Relaxed structures from a DFT study of interstitial O near the interface of SiO2 on 4H-SiC(1-100)

They can include metastable forms and reference structures, such as a clean host or a free molecule. Learned potentials proposed many of the starting structures, and made any amorphous part.

A periodic cell (C80H4O70Si112), relaxed in HSE06:
266
Lattice="12.3112 0 0 0 10.0772 0 -0.1149 0.7693 25.09" pbc="T T T"
O 8.642 4.516 0.013
Si 4.462 5.284 0.182
C 7.699 7.111 0.196
C 1.506 7.165 0.247
C 4.604 7.198 0.153
H 3.044 10.025 0.19
Si 1.507 5.277 0.349
Si 10.905 5.093 0.385
C 10.741 6.98 0.363
C 6.017 4.593 1.023
Si 6.129 2.702 1.125
Si 3.049 2.775 1.135
Si 3.063 7.761 1.138
Si 6.143 7.808 1.072
Si 0.03 2.612 1.197
C 9.419 4.409 1.224
C 0.088 4.503 1.24
C 3.038 4.666 1.21
Si 9.204 7.69 1.209
Si 12.287 7.728 1.184
C 3.061 9.625 1.213
C 9.208 9.596 1.206
C 12.261 9.598 1.213
C 6.171 9.676 1.172
Si 9.298 2.586 1.298
Si 4.606 0.213 2.034
C 4.583 2.108 2.005
Si 10.756 0.121 2.124
Si 1.52 0.171 2.062
Si 7.682 0.176 2.097
C 10.825 1.994 2.136
C 1.57 2.06 2.057
C 7.668 2.081 2.064
Si 6.119 5.226 2.851
Si 9.204 5.196 2.934
C 3.066 7.131 2.925
C 6.155 7.123 2.855
Si 0.003 5.18 2.981
Si 3.058 5.243 2.967
C -0.013 7.079 2.951
C 9.218 7.084 2.967
Si 1.538 2.692 3.834
Si 4.593 2.708 3.799
Si 7.671 2.698 3.826
C 4.607 4.599 3.804
C 7.648 4.587 3.787
C 10.751 4.564 3.83
Si 1.524 7.733 3.832
Si 7.675 7.728 3.816
Si 10.761 7.705 3.85
Si 4.613 7.75 3.789
C 1.516 9.619 3.837
C 4.609 9.638 3.81
Si 10.774 2.674 3.863
C 1.537 4.582 3.872
C 7.681 9.616 3.852
C 10.753 9.586 3.879
Si -0.014 0.167 4.735
Si 3.064 0.177 4.706
Si 6.138 0.182 4.71
Si 9.218 0.167 4.738
C -0.001 2.064 4.734
C 3.07 2.072 4.707
C 6.132 2.075 4.689
C 9.216 2.066 4.721
Si 1.522 5.216 5.633
Si 4.603 5.223 5.583
Si 7.666 5.219 5.578
Si 10.75 5.207 5.605
C 1.522 7.11 5.614
C 4.607 7.119 5.574
C 7.675 7.11 5.59
C 10.757 7.095 5.619
Si -0.018 2.697 6.495
Si 3.059 2.699 6.475
Si 6.137 2.699 6.456
Si 9.219 2.696 6.492
C -0.03 4.585 6.507
C 3.07 4.59 6.501
C 6.131 4.586 6.462
C 9.21 4.585 6.478
Si -0.021 7.731 6.508
Si 3.068 7.736 6.484
Si 6.142 7.74 6.472
Si 9.216 7.733 6.49
C -0.019 9.618 6.505
C 3.058 9.624 6.482
C 6.142 9.627 6.479
C 9.222 9.622 6.505
C 4.603 2.073 7.325
C 1.513 2.072 7.361
C 7.674 2.074 7.351
C 10.76 2.081 7.396
Si 1.518 10.256 7.376
Si 4.6 10.255 7.352
Si 7.681 10.258 7.369
Si 10.76 10.259 7.395
Si 6.13 5.222 8.229
C 6.151 7.114 8.24
Si 3.064 5.22 8.283
Si 9.214 5.223 8.258
Si 12.268 5.221 8.285
C -0.031 7.113 8.291
C 3.069 7.114 8.269
C 9.216 7.116 8.265
Si 1.497 2.695 9.125
Si 4.603 2.703 9.075
Si 7.671 2.706 9.116
C 1.497 4.585 9.147
C 7.662 4.593 9.092
Si 4.629 7.73 9.138
Si 7.681 7.746 9.146
C 4.604 9.614 9.115
C 7.687 9.631 9.139
Si 10.758 2.71 9.181
C 4.617 4.592 9.164
C 10.731 4.602 9.208
Si 1.52 7.74 9.151
Si 10.735 7.745 9.181
C 1.509 9.626 9.152
C 10.762 9.634 9.17
C 3.063 2.045 9.905
C 6.117 2.069 9.952
C 9.202 2.08 10.014
Si 3.069 10.226 10
Si 6.135 10.265 9.984
Si 9.223 10.274 10.038
C -0.007 2.096 10.099
Si -0.018 10.269 10.075
Si 7.651 5.236 10.837
Si 1.486 5.236 10.911
C 1.522 7.126 10.927
C 4.67 7.115 10.922
C 7.684 7.135 10.928
Si 4.653 5.222 10.973
Si 10.717 5.258 11.013
C 10.712 7.151 10.987
Si 3.043 2.703 11.599
Si 6.072 2.679 11.702
C 3.038 4.59 11.731
C 6.142 9.683 11.749
Si 9.212 2.691 11.783
C 6.21 4.552 11.845
C 9.12 4.569 11.778
Si 3.114 7.698 11.764
Si -0.029 7.763 11.8
Si 6.179 7.809 11.819
C 3.081 9.571 11.779
C 9.225 9.7 11.825
Si -0.008 2.755 11.911
C -0.044 4.651 11.917
Si 9.175 7.824 11.865
C -0.018 9.627 11.867
C 1.619 2.057 12.636
C 4.519 2.097 12.581
C 7.608 2.129 12.625
Si 4.595 10.284 12.638
C 10.74 2.093 12.698
Si 1.571 10.229 12.66
Si 7.652 10.341 12.653
Si 10.765 10.3 12.774
O 8.692 4.949 13.13
O 3.283 6.927 13.216
O 12.234 7.103 13.3
Si 2.985 5.339 13.433
O 6.385 7.513 13.447
Si 7.151 4.452 13.509
O 8.968 7.576 13.495
Si 0.078 5.508 13.604
H 10.675 2.479 13.723
O 2.123 2.524 13.919
O 7.316 2.84 13.863
H 4.632 9.833 14.043
Si 3.761 2.786 14.112
O 1.561 5.252 14.175
O 1.714 9.72 14.185
O 7.61 9.74 14.167
O 3.995 4.41 14.309
Si 7.653 8.115 14.316
O 10.823 9.853 14.349
O 6.617 5.125 14.841
O 11.385 5.09 14.794
O 4.188 2.114 15.489
Si 1.751 9.037 15.639
O 2.781 7.782 15.729
O 7.642 7.855 15.91
Si 11.178 9.455 15.881
O 0.229 8.572 15.958
Si 11.315 4.716 16.365
Si 6.086 5.198 16.364
O 5.058 6.452 16.446
O 10.976 3.139 16.48
O 9.944 8.72 16.583
O 2.279 10.165 16.683
O 11.486 0.664 16.786
Si 3.965 7.563 16.826
Si 4.177 2.876 16.919
O 5.457 3.834 16.961
O 2.922 3.874 17.113
O 0.427 4.957 17.136
O 10.11 5.513 17.064
O 4.595 9.061 17.104
O 7.408 5.316 17.233
Si 8.492 8.408 17.212
Si 11.653 2.069 17.486
O 0.888 2.456 17.733
Si 3.553 10.198 17.69
Si 1.498 3.952 17.85
O 4.165 1.604 17.926
O 7.771 9.706 17.919
Si 8.78 5.598 17.981
O 3.213 7.14 18.2
O 8.656 7.202 18.311
O 10.979 2.153 18.942
O 8.871 4.445 19.13
O 3.064 9.653 19.135
O 1.755 4.359 19.389
Si 3.236 8.084 19.518
Si 7.959 10.298 19.452
O 7.834 1.88 19.709
O 9.508 9.847 19.663
O 4.706 7.907 20.135
Si 8.482 3.335 20.275
O 1.992 7.661 20.421
O 11.627 8.217 20.386
O 6.896 9.469 20.401
Si 11.187 2.211 20.547
Si 10.588 9.418 20.78
Si 1.137 4.37 20.88
O 0.109 3.132 21.02
O 6.915 6.822 20.974
Si 6.04 8.191 20.98
O 11.423 0.701 21.095
O 9.808 2.868 21.084
O 0.337 5.777 21.06
Si 0.55 7.386 21.073
O 7.64 4.27 21.348
O 2.359 4.15 21.957
Si 7.586 5.766 22.012
O 9.61 8.95 21.965
O 9.042 6.418 22.412
O 5.502 8.376 22.492
O 0.621 7.909 22.585
Si 9.309 7.874 23.097
O 2.949 8.964 23.116
O 6.747 5.782 23.414
Si 2.681 4.5 23.503
Si 4.489 8.935 23.603
Si 1.424 8.783 23.655
O 0.796 10.296 23.713
O 3.997 5.448 23.765
O 4.988 10.495 23.75
O 10.521 0.796 23.921
O 7.669 0.924 23.887
O 1.398 5.393 23.946
O 10.619 8.023 24.042
O 7.994 8.359 23.959
H 10.822 5.415 24.076
Si 12.001 1.009 24.594
Si 6.19 1.128 24.564
Si 9.103 1.151 24.634
O 2.85 3.259 24.579
O 5.977 2.738 24.74
O -0.076 2.623 24.805
O 9.188 2.753 24.881
Si 7.146 6.079 24.966

A periodic cell (C80H4O70Si112, charge -1, net moment 1 μB), relaxed in HSE06:
266
Lattice="12.3112 0 0 0 10.0772 0 -0.1149 0.7693 25.09" pbc="T T T"
Si 4.466 5.26 0.19
C 7.776 6.933 0.199
C 4.622 7.166 0.156
H 3.054 10.006 0.192
C 1.518 7.154 0.255
Si 10.836 5.125 0.428
Si 1.486 5.264 0.357
C 10.777 6.998 0.365
Si 9.097 2.803 1.015
C 5.987 4.567 1.044
Si 6.1 2.674 1.115
Si 3.028 2.754 1.141
Si 3.079 7.743 1.139
Si 6.19 7.712 1.069
Si 12.283 2.596 1.193
C 0.056 4.499 1.233
C 3.023 4.649 1.212
Si 9.228 7.642 1.228
Si 12.301 7.739 1.189
C 9.211 9.542 1.215
C 3.066 9.606 1.215
C 6.199 9.605 1.167
C 12.265 9.604 1.226
C 9.524 4.504 1.474
Si 4.622 0.176 2.024
C 4.562 2.073 2.007
C 7.647 2.075 2.019
Si 1.52 0.171 2.061
Si 7.7 0.172 2.077
Si 10.737 0.172 2.107
C 10.745 2.045 2.086
C 1.544 2.057 2.054
Si 6.131 5.202 2.856
C 3.076 7.117 2.93
C 6.169 7.097 2.872
Si -0.004 5.174 2.989
Si 3.062 5.228 2.966
C -0.008 7.078 2.956
C 9.235 7.094 3.011
Si 9.242 5.219 3.068
Si 1.531 2.685 3.828
Si 4.594 2.69 3.791
Si 7.686 2.688 3.787
Si 10.761 2.678 3.818
C 4.61 4.583 3.81
C 7.653 4.578 3.822
Si 1.532 7.728 3.83
Si 4.626 7.734 3.789
Si 7.684 7.731 3.824
C 1.524 9.613 3.84
C 4.618 9.621 3.812
C 1.54 4.577 3.876
C 10.791 4.569 3.921
Si 10.776 7.724 3.86
C 7.688 9.618 3.85
C 10.762 9.604 3.875
Si -0.01 0.174 4.728
Si 3.071 0.169 4.7
Si 6.148 0.178 4.702
Si 9.225 0.173 4.731
C -0.007 2.066 4.73
C 3.069 2.064 4.708
C 6.141 2.069 4.679
C 9.216 2.067 4.717
Si 1.528 5.211 5.636
Si 4.609 5.211 5.583
Si 7.668 5.212 5.595
C 1.53 7.106 5.621
C 4.616 7.109 5.581
C 7.683 7.107 5.604
C 10.772 7.103 5.638
Si 10.778 5.211 5.651
Si 6.146 2.692 6.445
Si -0.014 2.695 6.488
Si 3.063 2.693 6.47
Si 9.224 2.696 6.481
C -0.008 4.584 6.543
C 3.077 4.584 6.508
C 6.134 4.58 6.477
C 9.218 4.587 6.5
Si -0.01 7.734 6.513
Si 3.077 7.73 6.484
Si 6.15 7.736 6.474
Si 9.226 7.734 6.494
C -0.01 9.62 6.509
C 3.067 9.619 6.485
C 6.149 9.624 6.481
C 9.229 9.623 6.508
C 4.61 2.068 7.325
Si 4.608 10.252 7.348
C 1.519 2.069 7.365
C 7.68 2.072 7.353
C 10.765 2.08 7.398
Si 1.526 10.254 7.373
Si 7.688 10.257 7.365
Si 10.767 10.259 7.391
Si 6.136 5.218 8.235
C 6.158 7.11 8.248
Si -0.027 5.219 8.302
Si 3.072 5.215 8.286
Si 9.22 5.222 8.268
C -0.02 7.112 8.303
C 3.077 7.11 8.276
C 9.225 7.115 8.276
Si 1.505 2.692 9.124
Si 4.611 2.7 9.072
Si 7.677 2.704 9.113
C 7.668 4.591 9.103
Si 4.636 7.727 9.139
Si 7.688 7.745 9.148
C 4.612 9.611 9.119
C 7.694 9.63 9.142
Si 10.765 2.709 9.179
C 1.51 4.582 9.164
C 4.624 4.589 9.174
C 10.74 4.601 9.222
Si 1.53 7.738 9.156
Si 10.744 7.744 9.184
C 1.518 9.625 9.157
C 10.77 9.634 9.174
C 3.072 2.043 9.909
C 6.124 2.067 9.955
C 9.208 2.079 10.017
Si 3.078 10.224 10
Si 6.143 10.262 9.984
Si 9.23 10.273 10.036
C 0 2.094 10.103
Si -0.01 10.267 10.073
Si 7.658 5.234 10.842
Si 1.496 5.234 10.919
C 1.531 7.124 10.937
C 4.678 7.112 10.929
C 7.691 7.134 10.935
Si 4.66 5.219 10.977
Si 10.725 5.256 11.02
C 10.72 7.15 10.995
Si 3.051 2.701 11.6
Si 6.08 2.677 11.702
C 3.047 4.587 11.743
Si 9.219 2.69 11.783
C 9.127 4.568 11.787
Si 3.123 7.696 11.77
Si -0.02 7.76 11.806
Si 6.186 7.807 11.822
C 3.089 9.569 11.784
C 6.149 9.681 11.752
C 9.232 9.698 11.828
Si -0.001 2.753 11.91
C 6.217 4.549 11.854
C -0.035 4.649 11.926
Si 9.183 7.822 11.867
C -0.01 9.625 11.871
C 1.626 2.056 12.637
C 4.527 2.095 12.587
C 7.615 2.127 12.628
Si 4.603 10.283 12.639
C 10.747 2.091 12.7
Si 1.578 10.229 12.66
Si 7.66 10.339 12.653
Si 10.772 10.298 12.772
O 8.699 4.943 13.142
O 3.293 6.925 13.224
O 12.242 7.101 13.308
Si 2.993 5.337 13.44
Si 7.157 4.446 13.514
O 6.391 7.512 13.452
O 8.976 7.575 13.5
Si 0.087 5.505 13.61
H 10.681 2.477 13.726
O 2.129 2.522 13.923
O 7.324 2.835 13.869
H 4.64 9.833 14.046
Si 3.767 2.784 14.114
O 1.569 5.252 14.185
O 1.718 9.727 14.19
O 7.618 9.739 14.17
O 4 4.408 14.32
Si 7.661 8.114 14.318
O 10.829 9.852 14.35
O 11.395 5.085 14.802
O 6.624 5.116 14.85
O 4.188 2.113 15.495
Si 1.755 9.04 15.64
O 2.787 7.786 15.724
O 7.648 7.854 15.911
Si 11.183 9.453 15.88
O 0.235 8.571 15.96
Si 11.314 4.71 16.373
Si 6.086 5.197 16.369
O 5.058 6.451 16.442
O 10.974 3.134 16.49
O 9.952 8.713 16.581
O 2.282 10.164 16.689
O 11.489 0.661 16.786
Si 3.966 7.563 16.824
Si 4.174 2.874 16.924
O 5.451 3.836 16.968
O 2.916 3.868 17.122
O 0.423 4.952 17.149
O 10.103 5.506 17.064
O 4.598 9.06 17.105
O 7.401 5.32 17.246
Si 8.499 8.407 17.214
Si 11.648 2.063 17.497
O 0.884 2.451 17.743
Si 3.556 10.193 17.698
O 4.165 1.601 17.931
Si 1.493 3.946 17.864
O 7.782 9.708 17.913
Si 8.778 5.595 17.991
O 3.205 7.138 18.191
O 8.664 7.201 18.311
O 10.973 2.137 18.95
O 8.871 4.439 19.133
O 3.069 9.643 19.139
O 1.752 4.351 19.401
Si 3.24 8.072 19.52
Si 7.959 10.295 19.454
O 7.83 1.877 19.703
O 9.505 9.841 19.671
O 4.718 7.886 20.11
Si 8.467 3.334 20.285
O 1.994 7.646 20.414
O 11.634 8.216 20.387
O 6.888 9.466 20.385
Si 11.172 2.2 20.559
Si 10.579 9.401 20.795
Si 1.129 4.362 20.895
O 6.944 6.819 20.937
O 0.096 3.126 21.017
Si 6.05 8.173 20.967
O 11.404 0.691 21.109
O 9.796 2.864 21.086
O 0.332 5.774 21.061
Si 0.553 7.382 21.082
O 7.609 4.264 21.338
O 2.346 4.138 21.966
Si 7.555 5.761 22.022
O 9.591 8.893 21.952
O 9.031 6.367 22.437
O 5.505 8.35 22.468
O 0.632 7.91 22.587
Si 9.315 7.829 23.108
O 2.969 8.919 23.113
O 6.676 5.867 23.378
Si 2.666 4.486 23.52
Si 4.509 8.892 23.606
Si 1.446 8.768 23.668
O 0.841 10.287 23.725
O 5.011 10.446 23.741
O 3.986 5.424 23.771
O 7.693 0.898 23.902
O 1.383 5.386 23.946
O 10.562 10.723 23.91
O 10.635 7.98 24.031
O 8.014 8.293 23.99
H 10.655 5.411 24.129
Si 12.017 0.982 24.596
Si 6.205 1.079 24.571
Si 9.153 1.057 24.637
O 2.829 3.241 24.583
O 5.909 2.67 24.746
O -0.066 2.597 24.793
O 9.412 2.611 24.85
O 8.093 4.5 24.867
Si 7.21 5.831 24.947

A periodic cell (C80H4O70Si112, charge -2), relaxed in HSE06:
266
Lattice="12.3112 0 0 0 10.0772 0 -0.1149 0.7693 25.09" pbc="T T T"
Si 7.586 4.99 0.126
Si 4.516 5.273 0.22
C 7.774 7.005 0.217
C 4.61 7.17 0.171
H 3.052 10.019 0.191
C 1.506 7.169 0.264
Si 10.761 5.137 0.408
Si 1.476 5.275 0.351
C 10.768 7.021 0.377
Si 6.247 2.737 0.967
Si 3.058 2.763 1.147
Si 9.03 2.758 1.054
C 5.998 4.639 1.114
Si 6.195 7.716 1.067
Si 3.077 7.758 1.142
Si 12.273 2.616 1.185
C 0.005 4.515 1.205
C 9.215 4.604 1.206
C 3.02 4.663 1.207
Si 9.216 7.703 1.212
Si 12.289 7.754 1.196
C 3.065 9.623 1.215
C 6.186 9.595 1.181
C 9.214 9.593 1.214
C 12.255 9.624 1.228
Si 4.627 0.223 2.013
C 1.539 2.076 2.047
C 4.596 2.109 1.993
Si 1.518 0.19 2.053
Si 7.683 0.157 2.094
Si 10.726 0.204 2.106
C 7.64 2.012 2.095
C 10.728 2.081 2.083
Si 6.105 5.21 2.878
Si 9.203 5.202 2.935
C 3.067 7.129 2.934
C 6.159 7.106 2.889
Si 3.055 5.238 2.96
Si 12.288 5.182 2.964
C 9.223 7.097 2.986
C 12.296 7.088 2.959
Si 1.523 2.694 3.817
Si 4.594 2.698 3.763
Si 7.665 2.678 3.802
Si 10.743 2.69 3.811
C 4.588 4.592 3.83
C 7.65 4.575 3.81
Si 1.524 7.739 3.824
Si 7.676 7.723 3.82
Si 10.756 7.728 3.842
Si 4.621 7.75 3.784
C 1.514 9.625 3.837
C 4.608 9.636 3.811
C 1.52 4.587 3.863
C 10.745 4.581 3.853
C 7.681 9.6 3.867
C 10.751 9.613 3.87
Si -0.021 0.183 4.718
Si 3.065 0.182 4.691
Si 6.138 0.181 4.699
Si 9.213 0.175 4.728
C -0.02 2.076 4.723
C 3.06 2.075 4.703
C 6.124 2.071 4.696
C 9.21 2.068 4.728
Si 1.512 5.218 5.62
Si 4.593 5.218 5.582
Si 7.665 5.208 5.575
Si 10.747 5.215 5.602
C 1.519 7.113 5.619
C 4.604 7.117 5.585
C 7.676 7.102 5.607
C 10.757 7.108 5.626
Si 6.131 2.696 6.444
Si -0.028 2.7 6.477
Si 3.052 2.699 6.459
Si 9.216 2.697 6.479
C 3.058 4.59 6.509
C 6.125 4.584 6.473
C 9.21 4.587 6.492
C 12.277 4.59 6.516
Si -0.024 7.738 6.5
Si 3.067 7.738 6.478
Si 6.142 7.737 6.468
Si 9.214 7.735 6.487
C -0.022 9.625 6.505
C 3.055 9.626 6.484
C 6.139 9.625 6.485
C 9.22 9.623 6.511
C 4.596 2.072 7.328
Si 4.597 10.255 7.343
C 1.505 2.075 7.361
C 7.669 2.074 7.355
C 10.757 2.083 7.401
Si 1.514 10.259 7.365
Si 7.678 10.259 7.361
Si 10.757 10.261 7.386
Si 6.127 5.22 8.225
C 6.149 7.112 8.25
Si 3.057 5.219 8.278
Si 9.212 5.223 8.255
Si 12.266 5.222 8.28
C -0.033 7.115 8.296
C 3.066 7.114 8.277
C 9.216 7.116 8.275
Si 1.492 2.695 9.116
Si 4.598 2.702 9.067
Si 7.668 2.705 9.108
C 7.659 4.593 9.099
Si 1.518 7.741 9.147
Si 4.627 7.73 9.135
Si 7.679 7.746 9.144
C 4.601 9.613 9.12
C 7.685 9.631 9.144
Si 10.756 2.711 9.174
C 1.493 4.585 9.155
C 4.613 4.592 9.17
C 10.73 4.603 9.216
Si 10.734 7.746 9.178
C 1.506 9.627 9.155
C 10.761 9.635 9.175
C 3.058 2.045 9.907
C 6.114 2.069 9.954
C 9.199 2.079 10.017
Si 3.066 10.226 9.995
Si 6.133 10.263 9.98
Si 9.221 10.274 10.034
C -0.01 2.096 10.104
Si -0.02 10.269 10.072
Si 7.651 5.235 10.835
Si 1.483 5.235 10.909
C 1.52 7.126 10.933
C 4.669 7.114 10.929
C 7.683 7.134 10.937
Si 4.651 5.22 10.968
Si 10.716 5.257 11.011
C 10.711 7.151 10.994
Si 3.039 2.701 11.594
Si 6.071 2.678 11.696
C 3.035 4.588 11.736
Si 9.21 2.689 11.779
C 6.209 4.551 11.85
C 9.119 4.568 11.782
Si 3.113 7.697 11.764
Si -0.029 7.761 11.802
Si 6.178 7.808 11.822
C 3.078 9.57 11.784
C 6.141 9.682 11.752
C 9.224 9.699 11.83
Si -0.011 2.753 11.908
C -0.046 4.649 11.925
Si 9.175 7.822 11.866
C -0.018 9.626 11.875
C 1.617 2.056 12.639
C 4.518 2.096 12.581
C 7.605 2.128 12.626
Si 4.594 10.284 12.635
C 10.738 2.091 12.702
Si 1.57 10.228 12.664
Si 7.651 10.339 12.652
Si 10.764 10.297 12.775
O 8.694 4.944 13.138
O 3.281 6.925 13.22
O 12.236 7.103 13.307
Si 2.984 5.337 13.431
Si 7.151 4.448 13.505
O 6.386 7.517 13.457
O 8.971 7.578 13.502
Si 0.08 5.507 13.606
H 10.672 2.479 13.727
O 2.122 2.524 13.924
O 7.317 2.838 13.867
H 4.631 9.838 14.043
Si 3.76 2.785 14.106
O 1.562 5.251 14.181
O 1.718 9.73 14.198
O 7.612 9.743 14.172
O 3.993 4.409 14.313
Si 7.657 8.118 14.323
O 10.823 9.85 14.356
O 6.623 5.12 14.843
O 11.396 5.097 14.811
O 4.189 2.11 15.484
Si 1.758 9.029 15.643
O 2.791 7.774 15.723
O 7.653 7.858 15.919
Si 11.185 9.445 15.884
O 0.235 8.559 15.957
Si 11.332 4.703 16.377
Si 6.099 5.188 16.366
O 5.066 6.439 16.447
O 11.009 3.121 16.471
O 9.954 8.713 16.596
O 2.286 10.139 16.708
O 11.51 0.652 16.787
Si 3.974 7.554 16.821
Si 4.187 2.866 16.914
O 5.471 3.819 16.956
O 2.94 3.873 17.112
O 10.12 5.479 17.087
O 4.611 9.051 17.085
O 0.442 4.946 17.152
O 7.42 5.304 17.234
Si 8.503 8.393 17.233
Si 11.683 2.058 17.486
O 0.921 2.446 17.723
Si 3.575 10.178 17.7
O 4.176 1.592 17.918
Si 1.52 3.945 17.864
Si 8.786 5.566 18.006
O 7.782 9.68 17.955
O 3.215 7.137 18.19
O 8.672 7.175 18.317
O 11.019 2.153 18.94
O 8.865 4.399 19.135
O 3.127 9.63 19.152
O 1.795 4.344 19.396
Si 3.289 8.054 19.532
Si 7.988 10.254 19.505
O 9.55 9.824 19.66
O 7.86 1.839 19.764
O 4.783 7.842 20.074
Si 8.511 3.307 20.325
O 2.041 7.644 20.432
O 11.671 8.205 20.37
O 6.941 9.396 20.442
Si 11.239 2.196 20.55
Si 10.63 9.401 20.79
Si 1.185 4.367 20.902
O 0.16 3.121 21.011
O 0.374 5.771 21.045
O 6.966 6.741 21.019
Si 6.08 8.095 21.007
O 11.484 0.682 21.067
O 9.864 2.844 21.085
Si 0.587 7.38 21.085
O 7.718 4.247 21.404
O 2.402 4.165 21.969
O 9.644 8.963 21.968
Si 7.701 5.749 22.104
O 9.181 6.438 22.342
O 5.458 8.223 22.476
O 0.631 7.916 22.583
Si 9.35 7.878 23.11
O 2.958 8.905 23.117
Si 2.717 4.513 23.536
O 7.044 5.827 23.555
Si 4.5 8.835 23.615
Si 1.436 8.773 23.679
O 0.827 10.291 23.721
O 5.055 10.36 23.689
O 4.058 5.42 23.789
O 7.681 0.976 23.935
O 1.43 5.429 23.927
O 10.553 10.769 23.903
O 10.66 8.037 24.046
O 8.026 8.304 23.967
H 10.69 5.474 24.087
Si 12.009 0.999 24.597
Si 6.163 1.053 24.578
Si 9.152 1.128 24.641
O 2.815 3.261 24.585
O 5.65 2.561 24.749
O -0.059 2.61 24.79
O 9.471 2.685 24.84
O 7.537 4.024 25.06
